hexagonal AuCa₂P₂Pt (P-6m2, no. 187) (+4.5% biaxial strain parallel to (001)) was studied in GGA-PBEsol, where its wavenumber of the lowest-lying optical phonon at the Brillouin zone centre (negative if imaginary) equals 41.33 cm-1. Within PET-MAD-S 1.6 (machine-learned potential), tetragonal Ba₂NaSr (P4mm, no. 99) is found to have a wavenumber of the lowest-lying optical phonon at the Brillouin zone centre (negative if imaginary) of 42.47 cm-1. tetragonal Ta₂W (P4/nmm, no. 129) was studied in HSE, where its wavenumber of the lowest-lying optical phonon at the Brillouin zone centre (negative if imaginary) equals 76.81 cm-1. rhombohedral As₂CdSn₂ (R-3m, no. 166) (+3% shear deformation between [11-20] and [1-100]) was studied in SevenNet-0 (machine-learned potential), where its wavenumber of the lowest-lying optical phonon at the Brillouin zone centre (negative if imaginary) equals 35.76 cm-1. delta-AuSn (-0.5% axial strain in the [0001] direction) was studied in HSE, where its wavenumber of the lowest-lying optical phonon at the Brillouin zone centre (negative if imaginary) equals 51.81 cm-1. Co3Zn (P-6m2) was studied in HSE, where its wavenumber of the lowest-lying optical phonon at the Brillouin zone centre (negative if imaginary) equals 16.47 cm-1. tetragonal Ca₂LiNRh (P4/mmm, no. 123) was studied in SG4, where its wavenumber of the lowest-lying optical phonon at the Brillouin zone centre (negative if imaginary) equals 67.94 cm-1. Within HSE, BaCu2Al (R-3m) (+2.25% uniaxial strain along [0001]) is found to have a wavenumber of the lowest-lying optical phonon at the Brillouin zone centre (negative if imaginary) of 49.49 cm-1. In the lab, unstrained AlP (sphalerite, F-43m) shows a thermal conductivity of 92 W/(m K) (300 K). In the lab, unstrained AlP (zincblende, F-43m) shows a thermal conductivity of 90 W/(m K) (298 K). Within GGA-PBEsol, wurtzite aluminum phosphide (-0.8% biaxial strain parallel to (0001)) is found to have a wavenumber of the lowest-lying optical phonon at the Brillouin zone centre (negative if imaginary) of 97.89 cm-1, a mean κ_lat (T = 300 K) of 75.91 W/(m K), a basal-plane (⊥ c) lattice thermal conductivity at room temperature of 76.12 W/(m K), a c-axis lattice thermal conductivity at room temperature of 75.48 W/(m K) and a direction-averaged lattice contribution to the thermal conductivity at room temperature with every element isotopically pure of 75.91 W/(m K). In the lab, unstrained Pb3O4 (minium, P42/mbc) shows a refractive index of 2.4 (at 589 nm). Within r²SCAN, orthorhombic lead(II,IV) oxide (Pb₃O₄) (Pbam, no. 55) (-0.75% biaxial strain parallel to (100)) is found to have a wavenumber of the lowest-lying optical phonon at the Brillouin zone centre (negative if imaginary) of 31.59 cm-1, an average electronic part of the relative permittivity of 5.925 and a static refractive index n(0) averaged over directions of 2.434. orthorhombic MoSi₂W (Imm2, no. 44) was studied in GGA-PBEsol, where its wavenumber of the lowest-lying optical phonon at the Brillouin zone centre (negative if imaginary) equals 99.95 cm-1, its dimensionless electron–phonon coupling λel-ph equals 0.220 and its electronic MFP λe (T = 300 K) equals 11.58 nm. Within GGA-PBEsol, orthorhombic NbPt (Pmma, no. 51) is found to have a wavenumber of the lowest-lying optical phonon at the Brillouin zone centre (negative if imaginary) of 90.95 cm-1. monoclinic AlAuS₂ (P2/c, no. 13) (+0.75% axial strain in the [001] direction) was studied in r²SCAN, where its wavenumber of the lowest-lying optical phonon at the Brillouin zone centre (negative if imaginary) equals 47.79 cm-1. ZnAl4Sb4S (R3m) (+2.25% shear strain between [0001] and [1-100]) was studied in HSE, where its wavenumber of the lowest-lying optical phonon at the Brillouin zone centre (negative if imaginary) equals 38.64 cm-1. Within MACE-MPA-0 (machine-learned potential), orthorhombic BY (Cmcm, no. 63) is found to have a wavenumber of the lowest-lying optical phonon at the Brillouin zone centre (negative if imaginary) of 101.7 cm-1. KLiCu2Br4 (I222) (-1% uniaxial strain along [010]) was studied in HSE, where its wavenumber of the lowest-lying optical phonon at the Brillouin zone centre (negative if imaginary) equals 33.24 cm-1.